Computed values

ordered Hf0.5Ti0.5Se2 in Pm, monoclinic
functional: HSE
remark: doubtful: it includes the strain energy of another functional's geometry
energy relative to the P21/m order with 50% unlike pairs: -0.290 meV/atom